SnSTe (C2/m, no. 12) (+1.6% (100) biaxial strain, out-of-plane dimension fixed) was studied in DFT-r2SCAN, where its density of states N(E) averaged over approximately E<sub>F</sub> ± 0.2 eV equals 0.149 states/eV per atom. AuNi (Pm-3m) was studied in DFT-PBEsol, where its density of states N(E) averaged over approximately E<sub>F</sub> ± 0.2 eV equals 1.291 states/eV per atom and its average Fermi velocity equals 2.661 10⁵ m/s. Nb<sub>3</sub>CoAl<sub>3</sub>Si<sub>2</sub> (P-62m, no. 189) was studied in SG4, where its density of states N(E) averaged over approximately E<sub>F</sub> ± 0.2 eV equals 0.442 states/eV per atom. Hf<sub>2</sub>RuCu (Fm-3m, no. 225) (+1.6% [110] uniaxial strain, lateral dimensions fixed) was studied in DFT-PBEsol, where its density of states N(E) averaged over approximately E<sub>F</sub> ± 0.2 eV equals 0.742 states/eV per atom, its average Fermi velocity equals 3.760 10⁵ m/s, its E<sub>strain</sub> equals 3.242 meV atom⁻¹ and its uniaxial stress (+ tensile, − compressive) equals 3.843 GPa. Within HISS, Ga<sub>2</sub>NP (R3m, no. 160) (+2% [1-100] uniaxial strain) is found to have a density of states N(E) averaged over approximately E<sub>F</sub> ± 0.2 eV of 0.015 states/eV per atom. Sc2GaP (Cmcm) was studied in HISS, where its density of states N(E) averaged over approximately E<sub>F</sub> ± 0.2 eV equals 0.333 states/eV per atom. TiMoRu3Ir3 (P4mm) was studied in DFT (LDA), where its density of states N(E) averaged over approximately E<sub>F</sub> ± 0.2 eV equals 0.788 states/eV per atom. Within r2SCAN+SOC, Mg<sub>3</sub>CuS<sub>3</sub>Se (Cm, no. 8) (fixed Mg<sub>3</sub>CdS<sub>3</sub>Se cell) is found to have a density of states N(E) averaged over approximately E<sub>F</sub> ± 0.2 eV of 0.612 states/eV per atom. Within optB88-vdW, YScAg<sub>4</sub> (Cmmm, no. 65) is found to have a density of states N(E) averaged over approximately E<sub>F</sub> ± 0.2 eV of 0.439 states/eV per atom. Within r2SCAN+SOC, TiTaMnNi (F-43m, no. 216) (under biaxial strain of +0.5% in the (001) plane) is found to have a density of states N(E) averaged over approximately E<sub>F</sub> ± 0.2 eV of 1.080 states/eV per atom, an average Fermi velocity of 2.746 10⁵ m/s, an E<sub>strain</sub> of 0.560 meV atom⁻¹ and an avg. in-plane stress (+ = tension) of 1.289 GPa. Within r2SCAN+SOC, Pt<sub>6</sub>CdAg<sub>3</sub> (Pm, no. 6) is found to have a density of states N(E) averaged over approximately E<sub>F</sub> ± 0.2 eV of 0.539 states/eV per atom. KSrPdAg (Amm2, no. 38) was studied in OFR2, where its density of states N(E) averaged over approximately E<sub>F</sub> ± 0.2 eV equals 0.316 states/eV per atom and its average Fermi velocity equals 3.781 10⁵ m/s. Hf<sub>3</sub>VN<sub>4</sub> (Pmm2, no. 25) was studied in HSE03+SOC, where its density of states N(E) averaged over approximately E<sub>F</sub> ± 0.2 eV equals 0.371 states/eV per atom. Within PBEsol+D3(BJ), BaMg<sub>3</sub> (Pmmm, no. 47) is found to have a density of states N(E) averaged over approximately E<sub>F</sub> ± 0.2 eV of 0.768 states/eV per atom. Within rMS-RPBEl, TaMoW<sub>2</sub> (Fm-3m, no. 225) is found to have a density of states N(E) averaged over approximately E<sub>F</sub> ± 0.2 eV of 0.403 states/eV per atom. Within DFT-PBEsol, CuAuSn (I4/mmm, no. 139) (+1.5% (001) biaxial strain, out-of-plane dimension fixed) is found to have a density of states N(E) averaged over approximately E<sub>F</sub> ± 0.2 eV of 0.305 states/eV per atom, an E<sub>strain</sub> of 5.289 meV atom⁻¹ and an avg. in-plane stress (+ = tension) of 2.961 GPa. Mg<sub>2</sub>PtAg (Cmmm, no. 65) was studied in DFT-HSE06 (remark: doubtful), where its density of states N(E) averaged over approximately E<sub>F</sub> ± 0.2 eV equals 0.265 states/eV per atom and its average Fermi velocity equals 10.55 10⁵ m/s. Within DFT (LDA), NiCoO<sub>2</sub> (R-3m, no. 166) is found to have a density of states N(E) averaged over approximately E<sub>F</sub> ± 0.2 eV of 0.611 states/eV per atom and an average Fermi velocity of 1.995 10⁵ m/s. Within DFT (LDA), Ti<sub>2</sub>SnS<sub>3</sub>Se<sub>3</sub> (P3m1, no. 156) is found to have a density of states N(E) averaged over approximately E<sub>F</sub> ± 0.2 eV of 0.210 states/eV per atom. Within DFT (LDA), Be<sub>5</sub>Hf (P6/mmm, no. 191) is found to have a density of states N(E) averaged over approximately E<sub>F</sub> ± 0.2 eV of 0.250 states/eV per atom. Within DFT-r2SCAN, L12 Pt3Ag (Pm-3m) (+2.4% biaxial strain in the (001) plane, other dimensions held) is found to have a density of states N(E) averaged over approximately E<sub>F</sub> ± 0.2 eV of 0.933 states/eV per atom, an average Fermi velocity of 4.148 10⁵ m/s, an E<sub>strain</sub> of 24.37 meV atom⁻¹ and an avg. in-plane stress (+ = tension) of 9.623 GPa. Within DFT-r2SCAN, Fe<sub>3</sub>Zn (P4/mmm, no. 123) is found to have a density of states N(E) averaged over approximately E<sub>F</sub> ± 0.2 eV of 0.522 states/eV per atom, an average Fermi velocity of 4.709 10⁵ m/s, a spin polarisation in the vicinity of the Fermi level of -42.86 % and a largest atomic spin magnetic moment of 2.942 μB. Within SCAN, MgAgAl<sub>4</sub> (C2/m, no. 12) is found to have a density of states N(E) averaged over approximately E<sub>F</sub> ± 0.2 eV of 0.356 states/eV per atom. Ir<sub>2</sub>Al<sub>3</sub> (P-3m1, no. 164) was studied in DFT-PBEsol, where its density of states N(E) averaged over approximately E<sub>F</sub> ± 0.2 eV equals 0.526 states/eV per atom.